First-principles data

Within r2SCAN with HSE06's shift, glassy Si₀.₉₅Al₀.₀₅O₀.₄₀₇N₁.₀₄₆ (remark: a learned potential made the glass) is found to have a computed Tauc gap energy E_T of 4.95 eV and a refractive index (633 nm) of 1.895.
glassy Ge₂₀Si₅S₄₅Te₃₀ was studied in r2SCAN+rVV10 (remark: a learned potential made the glass), where its dens. equals 3.681 g/cm3, its Young's modulus equals 16.1 GPa, its mean coordination number (MCN) equals 2.55, its bond length (mean) equals 2.368 Å and its formation energy per atom (E_form) equals -0.216 eV atom⁻¹.